First-principles data

Within r2SCAN-L, a neutral vacancy on the aluminum sublattice in AlPdIrZr (F-43m, no. 216) (32-atom cell, μi = μi(pure element)) is found to have a ΔEf of 2.32 eV. Within HSE06, a neutral vacancy on the silver sublattice (next to 10 Ag and 2 Ga) in GaAg8 (I4/mmm, no. 139) (supercell of 27 atoms, under gallium-rich conditions) (remark: doubtful: it includes the strain energy of another functional's geometry) is found to have a ΔEf of 0.63 eV.